First-principles data

PBEsol predicts that WMoP2As2 [Cm] (-1% [001] uniaxial strain) has a DOS within ~0.2 eV of E_F of 0.185 states/eV per atom, an energy relative to the unstrained structure of 1.132 meV/atom and a stress along the uniaxial loading direction (positive for tension) of -2.302 GPa. SCAN gives NiSb2 [Pnnm] (ε_biax = +2.4% in the (001) plane) a DOS within ~0.2 eV of E_F of 0.462 states/eV per atom. PBEsol predicts that SrHgCl3 [R3c] has a DOS within ~0.2 eV of E_F of 0.360 states/eV per atom. LDA gives Hg2TeS [Fmmm] a DOS within ~0.2 eV of E_F of 0.495 states/eV per atom.